DFT results

| Formula | Case | Method | Remark | Work of separation for cleavage within the Mo, with its interfacial layer left attached [J m⁻²] |
|---|---|---|---|---|
| coincidence interface of Mo(110) with Ru(0001) | matched at 15:16 surface cells, rotated by 24.7°, Ru strained by 3% and 0.9% | r2SCAN | not checked against measurements; an idealized interface | 5.99 |